optB88-vdW run on CSe2 in Pa-3 finished: energy difference ΔE with respect to the Pbcn phase = -3.29 meV per atom
N12 run on c-ZrO2 finished: energy difference ΔE with respect to the Pbcn phase = 23.91 meV per atom
MS1 run on anatase TiO2 in I4_1/amd finished: energy difference ΔE with respect to the Pbcn phase = -22.76 meV per atom